DFT results

PET-OMat-S (machine-learned potential) predicts that Sc2CrIr9 [P4/mmm, #123] has an elastic constant C44 of 170.3 GPa, a Poisson's ratio (Hill average) of 0.262, a longitudinal speed of sound in a polycrystal of 4.960 km/s, a transverse speed of sound in a polycrystal of 2.818 km/s and an elastic Debye temperature of 379.6 K.